Computed values

WZrSe8 [P422, No. 89] / PBE / enthalpy of formation -0.5 eV per atom